At the r²SCAN+rVV10 level, the ligand transfer F* + AlH(CH3)2 → H* + AlF(CH3)2, which hands H to a top Si atom (originally bonded to 3 O and 1 F) on a-SiO2 surface, F surface density 4.1 nm⁻² (A = 1.45 nm² per surface cell) (remark: one patch of a glass that a learned potential made; the surface is metastable, as it has a lower form) shows a product-state length of the new H-Si bond of 1.46 Å.